AlH2Cp adsorbed on Al-terminated Al3Ti(110)
functional: RPBE//rev-vdW-DF2
remark: the same calculation in rev-vdW-DF2 missed its lab check on binding energies
Gibbs free energy change on adsorption (harmonic) at 200 °C and 10 Pa: 0.06 eV
Gibbs free energy change on adsorption (harmonic) at 300 °C and 10 Pa: 0.35 eV
Gibbs free energy change on adsorption (harmonic) at 400 °C and 10 Pa: 0.63 eV

single Ga atom on freestanding pristine monolayer InSe
functional: HSE06+rVV10 on r2SCAN+rVV10 geometries
remark: the same calculation in r2SCAN+rVV10 missed its lab check; may not be converged
binding energy at the global-minimum site with respect to the free atom, positive if bound: 1.07 eV
ΔE_TS for atom permeation, referenced to the gas-phase atom: 0.07 eV